First-principles data

wurtzite aluminum nitride, complex formed by an aluminum vacancy and hafnium replacing aluminum, charge -1, spin 1/2, about C1 symmetry, nucleus: N with 4 Al at 1.89 to 1.90 Å, 2.89 Å from the atom with the most spin | HSE06 | ¹⁴N principal hyperfine coupling constant (smallest in magnitude) 2.33 MHz | intermediate-magnitude principal value of the ¹⁴N hyperfine tensor 2.33 MHz | A(¹⁴N) principal value (largest in magnitude) 8.44 MHz | core contribution to A_iso(¹⁴N) -1.84 MHz
sinoite (disilicon dinitride oxide), complex formed by oxygen on the nitrogen site and nitrogen on the oxygen site, charge +1, spin 1/2, about C1 symmetry, nucleus: N with 2 Si at 1.66 to 1.70 Å, part of the defect and with the most spin | HSE06 | ¹⁴N principal hyperfine coupling constant (smallest in magnitude) -9.22 MHz | intermediate-magnitude principal value of the ¹⁴N hyperfine tensor -10.8 MHz | A(¹⁴N) principal value (largest in magnitude) 102 MHz | core contribution to A_iso(¹⁴N) -37.2 MHz
β-gallia, complex formed by nitrogen replacing oxygen and magnesium replacing gallium, charge +3, spin 1/2, on the O site with 3 Ga at a mean 1.91 Å and the Ga site with 6 O at a mean 2.00 Å, about C1 symmetry, nucleus: N with 2 O at 1.34 Å and 1 Ga at 2.17 Å, part of the defect and with the most spin | HSE06 | ¹⁴N principal hyperfine coupling constant (smallest in magnitude) 6.64 MHz | intermediate-magnitude principal value of the ¹⁴N hyperfine tensor 7.39 MHz | A(¹⁴N) principal value (largest in magnitude) 122 MHz | core contribution to A_iso(¹⁴N) -38.1 MHz
wurtzite gallium(III) nitride (P63mc), complex formed by magnesium replacing gallium and magnesium replacing gallium, charge -1, spin 1/2, about Cs symmetry, nucleus: N with 3 Ga at 1.91 to 1.92 Å and 1 Mg at 2.06 Å, 3.2 Å from the atom with the most spin | HSE06 | ¹⁴N principal hyperfine coupling constant (smallest in magnitude) 1.58 MHz | intermediate-magnitude principal value of the ¹⁴N hyperfine tensor 1.58 MHz | A(¹⁴N) principal value (largest in magnitude) 12.7 MHz | core contribution to A_iso(¹⁴N) -3.64 MHz
h-BN (P63/mmc), N on B's site next to N on B's site, at the measured lattice, charge -1, spin 1/2, about C1 symmetry, nucleus: N with 3 N at 1.40 to 1.46 Å, part of the defect, 2.74 Å from the atom with the most spin | HSE06 (remark: a lower, rearranged state exists) | ¹⁴N principal hyperfine coupling constant (smallest in magnitude) 8.74 MHz | intermediate-magnitude principal value of the ¹⁴N hyperfine tensor 9.10 MHz | A(¹⁴N) principal value (largest in magnitude) 10.2 MHz | core contribution to A_iso(¹⁴N) 0.40 MHz
β-silicon nitride, mercury replacing silicon, charge -3, spin 1/2, about Cs symmetry, nucleus: N with 3 Si at 1.74 to 1.75 Å, 3.33 Å from the atom with the most spin, mean of 2 alike | HSE06 (remark: this charge is never the stable one) | ¹⁴N principal hyperfine coupling constant (smallest in magnitude) 2.56 MHz | intermediate-magnitude principal value of the ¹⁴N hyperfine tensor 2.60 MHz | A(¹⁴N) principal value (largest in magnitude) 5.42 MHz | core contribution to A_iso(¹⁴N) -0.77 MHz
hexagonal lanthanum(III) oxide, complex formed by zirconium replacing lanthanum and nitrogen replacing oxygen, charge +1, spin 1/2, on the O site with 6 La at a mean 2.73 Å, about C1 symmetry, nucleus: N with 1 Zr at 2.34 Å, 5 La at 2.64 to 3.26 Å and 1 O at 2.65 Å, part of the defect and with the most spin | HSE06 (remark: this charge is never the stable one) | ¹⁴N principal hyperfine coupling constant (smallest in magnitude) -18.7 MHz | intermediate-magnitude principal value of the ¹⁴N hyperfine tensor -19.4 MHz | A(¹⁴N) principal value (largest in magnitude) 87.9 MHz | core contribution to A_iso(¹⁴N) -37.4 MHz